Calculated properties

CuRu2Zr3 (Cmmm) by PET-OMat-S (machine-learned potential) => enthalpy of formation -0.46 eV atom⁻¹
RuFeCoGa (F-43m) by r2SCAN => enthalpy of formation -0.23 eV atom⁻¹
C5H5NSe3 (P-1) by LDA (remark: doubtful: it includes the strain energy of another functional's geometry) => enthalpy of formation 0.16 eV atom⁻¹
C17Fe5O16Pt (P-1) by BEEF-vdW (remark: doubtful: it includes the strain energy of another functional's geometry) => enthalpy of formation -0.69 eV atom⁻¹
BiCaCu (P63mc) by HSE06 (remark: doubtful: it includes the strain energy of another functional's geometry) => enthalpy of formation -0.60 eV atom⁻¹
Sc3SnO (Pm-3m) by RPA@r2SCAN => enthalpy of formation -1.57 eV atom⁻¹
As2Hf6Ni (P-62m) by r2SCAN (remark: doubtful: it includes the strain energy of another functional's geometry) => enthalpy of formation -0.75 eV atom⁻¹
AuScSn (P-62m) by HSE06 => enthalpy of formation -0.67 eV atom⁻¹
CHf2N4 (P-3m1) by SCAN+rVV10 => enthalpy of formation -1.40 eV atom⁻¹
CdMg4S2Se3 (Imm2) by HSE06 => enthalpy of formation -1.33 eV atom⁻¹
Fe2Rh3Pt2 (C2/m) by PET-OMat-S (machine-learned potential) (remark: not the ground state) => enthalpy of formation -0.11 eV atom⁻¹
AuCuIrNi5 (Immm) by PBEsol => enthalpy of formation 0.09 eV atom⁻¹